First-principles data

compound, system, theory, remark, "Ge 3d5/2 core ionization energy (relative to the vacuum level of the surface with no adsorbate, calibrated using one experimental peak) [eV]", Ge 3d5/2 core-level shift with respect to the substrate line [eV]
clean Ge(100)-p(2×2) surface with asymmetric dimers, "surface Ge atom (bonded to 3 Ge, and to Ru of the adsorbate; 0.5 Å below the adsorbate-free surface's top heavy atom; one of 2 alike) beside intact adsorbed Ru(EtCp)2, adsorbed at a surface density of 0.78 × 10¹⁴ per cm²", HSE06 ΔSCF on r2SCAN+rVV10 geometries, "its lab check passed, but had no case like this; partly dissociated, with a bond stretched by over 18%; a 3p hole stands in for the 3d one", 33.78, -0.04
(2×1)-reconstructed Si0.5Ge0.5(100) with each dimer atom capped by a single Cl, "surface Ge atom (bonded to Cl and 2 Si, and to O of the adsorbate; 2.1 Å below the adsorbate-free surface's top heavy atom) beside reacted RuO4 (split into O2Ru (on Ge and Si), O (on Ge and Si) and O (on Si)), adsorbed at a surface density of 0.82 × 10¹⁴ per cm²", HSE06 ΔSCF on r2SCAN+rVV10 geometries, "its lab check passed, but had no case like this; one random arrangement of the alloy; a 3p hole stands in for the 3d one; other products may be lower", 36.32, 1.21